DFT results

| crystal | case | theory | remark | magnitude of the excess shear stress per face along the 5.04 Å cell edge [N/m] |
|---|---|---|---|---|
| a free-standing (001) film of 6 cation layers cut from tetragonal (P42/nmc) HfO2 | indexed on a 3.6 × 3.6 × 5.2 Å cell, with 2 H2O taken up on each face per 25 Å² cell | r²SCAN+rVV10 | not checked against measurements; the film left that phase as it relaxed, and what it became depends on the search | 0.91 |